DFT results

r2SCAN predicts that a neutral Al vacancy (14-fold site) in MnCu3Al4 in P4/mmm (32-atom cell) has a density of states within about 0.4 eV of the Fermi level of 0.290 states/eV per atom, a spin polarisation near the Fermi level of -8.93 %, a net spin moment of the cell of 12.24 μB and a largest spin moment on one atom of 3.252 μB.
GFN1-xTB (tight binding) gives Sb substituting for S in NbMo3SSe7 in P3m1 (1 in 4) a density of states within about 0.4 eV of the Fermi level of 0.429 states/eV per atom.
r2SCAN gives a neutral V_Mg center (10-fold site) in Mg-La-Co compound Mg3La4Co2 in P2/m (36 atoms/cell) a density of states within about 0.4 eV of the Fermi level of 0.884 states/eV per atom.
BEEF-vdW gives the Ba-Zn-Sn compound BaZnSn in Cmc21 a density of states within about 0.4 eV of the Fermi level of 0.371 states/eV per atom.
HSE06 predicts that Au substituting for Cu in Y3Cu in P4/mmm (12.5% Au) has a density of states within about 0.4 eV of the Fermi level of 1.031 states/eV per atom.
HSE06 predicts that Cr4Mo2NbZrC4 in I4mm has a density of states within about 0.4 eV of the Fermi level of 0.463 states/eV per atom, a shear modulus (Hill average) of 167.5 GPa, a Young's modulus (Hill average) of 420.2 GPa, a highest zone-centre vibration of the computed cell of 732.5 cm⁻¹, an energy of mixing from NbMoCr2C2 and ZrMoCr2C2 in the P4mm structure of -0.150 meV/atom and a Poisson's ratio (Hill average) of 0.254.
HSE06 gives a neutral Zn interstitial in Y2ScZn in P4mm (32-atom cell) a density of states within about 0.4 eV of the Fermi level of 0.823 states/eV per atom.
r2SCAN+rVV10 predicts that a Re_Ga center in chromium gallium carbide MAX phase (1 out of 8) (remark: doubtful) has a density of states within about 0.4 eV of the Fermi level of 0.732 states/eV per atom, a spin polarisation near the Fermi level of 43.40 %, a net spin moment of the cell of 23.9 μB and a largest spin moment on one atom of 1.724 μB.
r2SCAN predicts that a neutral Si vacancy (site 3 of 8) in Si8Ge5Sn3 in P1 (32-atom cell) has a density of states within about 0.4 eV of the Fermi level of 0.160 states/eV per atom.
PBEsol gives a neutral V_Cr center (site 2 of 2) in niobium molybdenum chromium carbide (NbMoCr2C2) in P4mm (24 atoms/cell) a density of states within about 0.4 eV of the Fermi level of 0.593 states/eV per atom.
r2SCAN gives a Cd_Ga center in Ba-Ga-Al compound Ba2GaAl in R3m (1 out of 7) a density of states within about 0.4 eV of the Fermi level of 0.806 states/eV per atom.
optPBE-vdW gives the Ca-Mg-Sc-Ru compound Ca2Mg25Sc18Ru9 in Cm (dopants close together) a density of states within about 0.4 eV of the Fermi level of 0.500 states/eV per atom.
optB88-vdW predicts that a Ge_As center (8-fold site) in zirconium titanium arsenide (Zr3Ti4As4) in Immm (x_Ge = 25%) has a density of states within about 0.4 eV of the Fermi level of 0.778 states/eV per atom.
PBEsol gives a neutral V_Nb center in Nb-Au-Al compound NbAuAl in I4mm (27 atoms/cell) a density of states within about 0.4 eV of the Fermi level of 0.456 states/eV per atom.
r2SCAN predicts that a Sb_As center in In5N2PAs2 in Cm (1 out of 6) has a density of states within about 0.4 eV of the Fermi level of 0.041 states/eV per atom.
HSE06 predicts that a neutral W_Ti center in Ti-W-Al compound Ti2WAl in P4/mmm (32 atoms/cell) has a density of states within about 0.4 eV of the Fermi level of 0.428 states/eV per atom.
rVV10 gives In2BiSb in P4mm a density of states within about 0.4 eV of the Fermi level of 0.403 states/eV per atom.
LDA predicts that the (010) surface of TiCu2 in Cmcm (6.8 Å film) has a density of states within about 0.4 eV of the Fermi level of 0.769 states/eV per atom.
r2SCAN+rVV10 gives 2H-tantalum disulfide a density of states within about 0.4 eV of the Fermi level of 0.612 states/eV per atom.
HSE12 predicts that barium platinum boride (Ba3Pt7B2) in C2/m has a density of states within about 0.4 eV of the Fermi level of 0.193 states/eV per atom.
PBEsol gives the Cr-Ir-Rh-Pd compound CrIr5RhPd in P4/mmm a density of states within about 0.4 eV of the Fermi level of 1.010 states/eV per atom, a spin polarisation near the Fermi level of 7.63 %, a largest spin moment on one atom of 0.731 μB and an energy of mixing from CrRh6Pd and CrIr6Pd in the P4/mmm structure of 10.81 meV/atom.
r2SCAN predicts that a neutral N_i center in Mn-Ir compound MnIr8 in I4/mmm (27 atoms/cell) has a density of states within about 0.4 eV of the Fermi level of 0.809 states/eV per atom, a spin polarisation near the Fermi level of 13.37 %, a net spin moment of the cell of 4.348 μB and a largest spin moment on one atom of 3.235 μB.
r2SCAN+rVV10+SOC predicts that an In_Al center (4-fold site) in Sr-Pt-Cu-Al compound Sr2Pt4CuAl3 in P-4m2 (1 out of 12) has a density of states within about 0.4 eV of the Fermi level of 0.427 states/eV per atom.
vdW-DF-C09 gives Ca4AuZn in P4/mmm a density of states within about 0.4 eV of the Fermi level of 0.760 states/eV per atom.
r2SCAN predicts that Au substituting for Co in CoNi3Al4 in Pmmm (1 in 4) has a density of states within about 0.4 eV of the Fermi level of 0.405 states/eV per atom, a spin polarisation near the Fermi level of -12.43 %, a net spin moment of the cell of 3.293 μB and a largest spin moment on one atom of 1.082 μB.
r2SCAN predicts that Ni substituting for Co (site 4 of 4) in IrCo2 in P-3m1 (12.5% Ni) (remark: not the ground state) has a density of states within about 0.4 eV of the Fermi level of 0.865 states/eV per atom, a spin polarisation near the Fermi level of -33.66 %, a net spin moment of the cell of 15.29 μB and a largest spin moment on one atom of 2.057 μB.
LDA predicts that a Sr_Ba center in Ba-Ca-Zn compound BaCaZn in P4/mmm (x_Sr = 25%) has a density of states within about 0.4 eV of the Fermi level of 0.794 states/eV per atom.
PBEsol predicts that hafnium titanium molybdenum silicide (Hf2TiMoSi2) in P21/m has a density of states within about 0.4 eV of the Fermi level of 0.643 states/eV per atom, a shear modulus (Hill average) of 98.72 GPa, a Young's modulus (Hill average) of 248.8 GPa, a Poisson's ratio (Hill average) of 0.260, a longitudinal speed of sound in a polycrystal of 5.702 km/s and a transverse speed of sound in a polycrystal of 3.247 km/s.
HSEsol predicts that a neutral Si_i center in barium gallium silicide (Ba3Ga4Si2) in C2/m (27 atoms/cell) has a density of states within about 0.4 eV of the Fermi level of 0.328 states/eV per atom.
optPBE-vdW gives a neutral V_Te center (site 1 of 2) in Y8BTe4S3 in R-3m (32 atoms/cell) a density of states within about 0.4 eV of the Fermi level of 0.429 states/eV per atom.
PBEsol gives a Mn_Mo center (next to 4 Mo and 4 Nb) in Nb-W-Mo compound Nb2WMo4 in R3m (1 out of 16) a density of states within about 0.4 eV of the Fermi level of 0.541 states/eV per atom.
optB86b-vdW predicts that a Ga_Pt center in Pt-Al compound Pt2Al3 in P-3m1 (1 out of 18) has a density of states within about 0.4 eV of the Fermi level of 0.170 states/eV per atom.